Calculated properties

Task: estimate the r²SCAN result for a substrate-free layer, 0.39 nm thick, parallel to the (0001) plane of Al₃Ir [P6₃/mmc] (3 atomic planes thick, aluminum outermost on each side, initially 1.32 Å from the aluminum–iridium plane beneath) (remark: this method missed its lab check on elements' work functions; magnetic here, unlike the bulk, perhaps spuriously).
Answer: work function 3.96 eV

Q: What does RPBE on rescaled r2SCAN geometries give for a freestanding 0.82-nm-diameter nanowire oriented along the [100] direction of hafnium disilicide [Cmcm] (12 atoms per unit cell, composition Hf₄Si₈) (remark: this method missed its lab check on elements' work functions; partly reconstructed from the ideal cut)?
A: The work function is 4.05 eV.

Q: What does rev-vdW-DF2 give for an adlayer of hfac on Ir(100) (1.86 nm² cell, hfac: hexafluoroacetylacetonate)?
A: The work function (2.1 per nm²) is 6.26 eV, the mean Bader charge per adsorbate (2.1 per nm²) is -1.04 e, the work function (2.7 per nm²) is 6.04 eV and the mean Bader charge per adsorbate (2.7 per nm²) is -0.82 e.

Q: What does RPBE on rescaled r2SCAN geometries give for a free-standing 0.71 nm thick (111) film of Ag [Fm-3m] (3 atomic layers, with 6.9 N atoms/nm² adsorbed in an ordered layer on the top face) (remark: this method missed its lab check on elements' work functions)?
A: The work function (mean of the top and bottom faces) is 5.06 eV.

Q: What does rev-vdW-DF2 give for Ti₅Si₃(0001) slab with Si/Ti termination and a NH₂ adsorbate layer (periodic surface cell of 1.44 square nanometres) (remark: the surface itself rearranges)?
A: The work function (14.6 per nm²) is 2.36 eV and the mean Bader charge per adsorbate (14.6 per nm²) is -0.74 e.

Q: What does RPBE on rescaled r2SCAN geometries give for a freestanding 0.59-nm-diameter nanowire oriented along the [110] direction of tantalum mononitride [Fm-3m] (8 atoms per unit cell, composition Ta₄N₄) (remark: this method missed its lab check on elements' work functions)?
A: The work function is 3.85 eV.

Q: What does r2SCAN+rVV10 give for initially bare Rh(111), after adsorbing 4.0 O per nm² (0.75 nm² cell) (remark: r2SCAN+rVV10's magnetism here may be an artefact; this method missed its lab check on level shifts)?
A: The work function is 5.75 eV and the change in work function from the unmodified surface is 0.51 eV.